Calculated properties

r²SCAN run on N on O's site with added H near the interface of amorphous Al2O3 on amorphous InGaZnO4, 6.6 Å into the amorphous InGaZnO4 from interface 2 (remark: one site in one model; includes a wider rearrangement of the stack; the passivant doesn't stay bonded at the defect; not checked against measurements) finished: binding energy of H relative to interstitial H at 4.7 Å into the amorphous InGaZnO4, positive for bound, E_F at the a-InGaZnO4 CBM = 0.11 eV
PBE0-D3(BJ) on r2SCAN+rVV10 geometries run on amorphous As2Se3, reaction As-Se + H2 → As-H + H-Se of one molecule with one As-Se bond, at one 2.45 Å bond picked as typical, with the attacked As bonded to 3 Se, and the leaving Se to 2 As at an angle of 85° to the bond (remark: the same calculation in r2SCAN+rVV10 missed its lab check on reaction energies; a learned potential made the glass) finished: energy of reaction from the separated gas molecule and glass, negative when energetically favored = 0.34 eV
HSE06 run on hexagonal GaN, Ir_i defect, charge 0, spin 1/2, about Cs symmetry, nucleus: N with 3 Ga at 1.88 to 2.02 Å and 1 Ir at 1.99 Å, 1.99 Å from the atom with the most spin, mean of 2 alike finished: l = 1 component of the spin population in the atom's PAW sphere = 0.124 electrons
PBEsol run on isolated Bi adatom at the B-type step (triangular microfacet) on Ag(111) (remark: the same calculation in r2SCAN+rVV10 missed its lab check on barriers) finished: diffusion barrier for hops on the terrace above the step = 0.041 eV, diffusion barrier for hopping along the lower step edge = 0.395 eV, descent saddle-point energy for the hop mechanism, relative to the upper-edge adsorption site = 0.684 eV, ES barrier for descent by hopping, E_saddle(step) − E_saddle(terrace) = 0.625 eV, push-out barrier for step descent, from the upper edge = 0.021 eV, additional step-edge barrier for exchange descent, taken as descent saddle energy minus terrace saddle energy = -0.038 eV
r²SCAN run on amorphous ternary oxide containing indium and zinc in a mole ratio of 5 to 1, O atom (bonded to 3 In and 1 Zn at 2.00 to 2.43 Å), defect-free, quenched sample 4 (remark: such values missed their lab check; a learned potential made the glass) finished: nuclear quadrupole coupling constant C_Q of ¹⁷O = 5.57 MHz, electric-field-gradient (EFG) asymmetry η = 0.03
PBEsol (partly with r2SCAN force constants) + T-matrix and Boltzmann transport run on cubic BP, F_P defect, charge -1, 1 unpaired electron, F relaxed off the site, no free-carrier scattering, 1e20 defects/cm³ (remark: the same calculation in r2SCAN missed its lab check on dopants that give free carriers; leaves out scattering by the defect's spin or reorientation; from a small supercell, whose images affect the defect strongly) finished: average defect scattering rate of 1.5 THz phonons from the force-constant difference alone = 0.34 ns⁻¹, average defect scattering rate of 2 THz phonons from the force-constant difference alone = 1.3 ns⁻¹, average defect scattering rate of 3 THz phonons from the force-constant difference alone = 26 ns⁻¹, average defect scattering rate of 4 THz phonons from the force-constant difference alone = 80 ns⁻¹, average defect scattering rate of 6 THz phonons from the force-constant difference alone = 150 ns⁻¹, average defect scattering rate of 8 THz phonons from the force-constant difference alone = 130 ns⁻¹
LAK on r2SCAN geometries run on a-In2O3, O atom (bonded to 3 In; 2.81 Å from the defect) at an O vacancy holding two H (charge 0; as two H on metals; the missing O was bonded to 3 In; nearest metals In at 2.2 Å, In at 2.3 Å, In at 2.4 Å, In at 3.2 Å and In at 3.2 Å) (remark: such values missed their lab check; a learned potential made the glass) finished: nuclear quadrupole coupling constant C_Q of ¹⁷O = 5.82 MHz
LAK on r2SCAN geometries run on amorphous ternary oxide containing gallium and zinc in a mole ratio of 5 to 1, Ga atom (neighbours O at 1.81, 1.84 and 1.86 Å; nearest metal Ga at 2.73 Å; 1.86 Å from the defect) with the most spin in its sphere at an O vacancy with one H 2.2 Å away (charge 0; as H on metal; the missing O was bonded to 2 Ga and 1 Zn; the metals nearest to the vacant site are Ga at 1.8 Å, Ga at 2.0 Å, Zn at 2.4 Å, Ga at 3.1 Å and Ga at 3.1 Å) (remark: a learned potential made the glass; this form is never the stable one in HSE06) finished: atomic s spin population ρ_s in the PAW sphere = 0.052 electrons, p contribution to the atom's net spin in its projector augmented-wave (PAW) sphere = 0.090 electrons, d spin density integrated over the atom's PAW sphere = 0.017 electrons
r2SCAN with HSE06 band edges run on cubic ZnS, Ru_i defect (remark: a lower state may be missing; less sure for a partly filled d or f shell; the host's gap may be too narrow) finished: charge-state transition level (+2/+1) referenced to the VBM = 1.32 eV, charge-state transition level (+2/+1) under the CBM = 2.06 eV, charge-state transition level (+1/0) referenced to the VBM = 2.09 eV, charge-state transition level (+1/0) under the CBM = 1.29 eV
DD-PBE0 on HSE06 geometries run on w-AlN, V_N-Si_Al complex, charge +1, spin 1/2, about Cs symmetry finished: net spin magnetization summed over all Al sites = 0.38 electrons, net spin magnetization summed over all N sites = 0.28 electrons, net spin magnetization summed over all Si sites = 0.34 electrons
HSE06 ΔSCF on r2SCAN+rVV10 geometries run on clean (-111) face of HfO2 in the monoclinic phase, surface Hf atom (bonded to 6 O, and to O of the adsorbate; 1.3 Å below the adsorbate-free surface's top heavy atom) beside reacted SiMe3(OH) (split into C3H9OSi (on Hf) and H (on O)), coverage 0.76 per nm² (remark: its lab check passed, but had no case like this; other products may be lower; less sure for a transition metal in a compound) finished: Hf 4f7/2 CLS relative to the substrate component = -0.26 eV
RPBE run on a regular C-C bond near the interface of SiO2 on the polar faces of 4H-SiC (model 4), 1.1 Å into the 4H-SiC from interface 1, the Si face, (0001), of 4H-SiC against SiO2, total charge 0, reaction: C-C + H2O → C-OH + H-C (remark: one path at one site in one model; not checked against measurements) finished: forward activation energy = 3.24 eV, barrier height for the reverse reaction = 1.87 eV, ΔE = E_final − E_initial = 1.37 eV
optB88-vdW//rev-vdW-DF2 run on reaction CH3C* → CH3* + C* on Al-terminated D023-ZrAl3(110) (remark: not checked against measurements) finished: reaction energy at infinite separation of the adsorbed species = 0.22 eV
transition-state theory on PBEsol with r2SCAN+rVV10's prefactor run on isolated Cr adatom at the A-type step (square microfacet) of Ir(111) (remark: the same calculation in r2SCAN+rVV10 missed its lab check on barriers) finished: intralayer hop rate per path on the terrace, 25 °C = 2.2e+08 s⁻¹, intralayer hop rate per path on the terrace, 100 °C = 1.4e+09 s⁻¹, intralayer hop rate per path on the terrace, 250 °C = 1.2e+10 s⁻¹, intralayer hop rate per path on the terrace, 400 °C = 3.9e+10 s⁻¹
HSE06 run on an interstitial N2 molecule in amorphous In-Zn oxide (In:Zn = 1:5), mean over sites beside voids (remark: a learned potential made the glass; not checked against measurements; a lower hop is often missed; one hop doesn't show how mobile it is) finished: lowest single-hop diffusion barrier for N2 (q = 0) = 1.55 eV
r²SCAN run on single Ag interstitial in amorphous SiOₓ, x = 1.5, charge -1, mean over cells' lowest sites (remark: the glass is a bond-switching model) finished: net spin magnetization = 0.0 μ_B